Within r2SCAN, orthorhombic ordered La₃Zn₁.₅Cd₀.₅ [No. 38] is found to have a Cd–neighbour distance averaged over the 8 closest atoms of 3.314 Å.